DFT results

When a 2D sheet of PtSnSe$_4$ (space group P2/m, #10) (1-layer) is calculated with PBE+D3(BJ), the electron affinity (EA) is 4.64 eV.

We ran PBE on the (0 1 0) surface of Al$_2$O$_3$ (aluminum oxide) (space group Pnnm, #58) (19.4 Å thick film) and found that its electron affinity (EA) is 4.20 eV. Experimentally, Al2O3 (phase not stated) has an electron affinity of 1.92 eV.

We ran PBE on the ordered Sb$_2$Se$_{1.5}$Te$_{1.5}$ (0 1 0) surface (space group C2/m, #12) (6.2 Å thick film) and found that its electron affinity (EA) is 4.75 eV.

When a 2D sheet of Sn$_2$ZrSe$_5$S is calculated with HSE03, the electron affinity (EA) is 5.51 eV.

When a sheet of Bi2SSe2 (space group R-3m) (2 layers) is calculated with HSE06, the electron affinity (EA) is 4.98 eV.

We ran r2SCAN on the (111) surface of cubic Ag2O (space group Pn-3m) (10.9 Å film) and found that its electron affinity (EA) is 4.52 eV.

We ran HSE06@PBE on the ilmenite-type lithium niobate (10-11) surface (13.0 Å thick film) and found that its electron affinity (EA) is 3.02 eV. Measurements on LiNbO3 (R3c) find an electron affinity of 1.5 eV.

When the ordered In$_{0.5}$Ga$_{0.5}$N (11-20) surface (space group P3m1, #156) (6.7 Å thick film) is calculated with HSE06@PBE, the electron affinity (EA) is 4.39 eV.

When a 2D sheet of ScTeCl (biaxial strain ε$_∥$ = +1%) is calculated with HSE06 (remark: doubtful), the electron affinity (EA) is 3.21 eV.

We ran PBEsol on the (100) surface of InGaAl2N4 (space group I-4) (11.3 Å film) and found that its electron affinity (EA) is 4.46 eV.

When the m-zirconium dioxide (0 1 0) surface (5.2 Å thick film) is calculated with LDA, the electron affinity (EA) is 1.94 eV. In experiments on ZrO2 (phase not stated), the electron affinity is 2.07 eV.

When a (100) film of PdPtS2 (about 9 Å thick ({101} on the underlying tetragonal axes)) is calculated with r2SCAN, the electron affinity (EA) is 5.23 eV.

When the (001) surface of LaNbO4 (space group I41/a) (5.9 Å film) is calculated with PBE, the electron affinity (EA) is 2.62 eV.

We ran PBEsol+D3 on the (11-20) surface of Ga2AlPAs2 (space group P3m1) (4.0 Å film) and found that its electron affinity (EA) is 3.64 eV.

We ran PBEsol on the (0 1 0) surface of HfO$_2$ (hafnia) (space group P2$_1$2$_1$2, #18) (5.1 Å thick film) and found that its electron affinity (EA) is 1.80 eV. Experimentally, HfO2 (phase not stated) has an electron affinity of 2.5 eV.

We ran PBE on the TiSiC$_2$ (10-10) surface (space group P6$_3$mc, #186) (5.6 Å thick film) and found that its electron affinity (EA) is 4.16 eV.